| compound | space group | theory | mean atomic volume [Å^3/atom] |
|---|---|---|---|
| Ti4AlSiN2 | P-6m2 | DFT (r2SCAN) | 12.6 |